La₂TiCo₁₆ in R3m, #160
functional: GGA-PBE
a-axis lattice constant: 8.445 angstrom
lattice constant c: 12.25 angstrom